First-principles data

Task: estimate the hybrid DFT (HSE06) result for ordered Cu$_2$Zn$_{0.5}$Cd$_{0.5}$GeSe$_4$ [No. 38] (remark: doubtful: it includes the strain energy of another functional's geometry).
Answer: mixing enthalpy with respect to Fmm2 Cu$_2$ZnGeSe$_4$ and Fmm2 Cu$_2$CdGeSe$_4$ 3.921 meV atom⁻¹